{"compound": "tetragonal Sr4Rh2Au2CN", "space_group": "#139", "method": "HISS+SOC", "near-Fermi-level density of states (DOS, window half-width ≈ 0.4 eV) [states/eV per atom]": 0.244, "Sr2RhAuN–Sr2RhAuC mixing energy (P4/mmm endmembers as reference) [meV per atom]": -47.41}
{"compound": "orthorhombic Sc4IrAl3", "space_group": "#47", "method": "r2SCAN+SOC", "near-Fermi-level density of states (DOS, window half-width ≈ 0.4 eV) [states/eV per atom]": 0.382}